Simulation summary

1. InAuP2 (No. 115): PBE+D3 (remark: doubtful: it includes the strain energy of another functional's geometry) energy of formation 0.04 eV per atom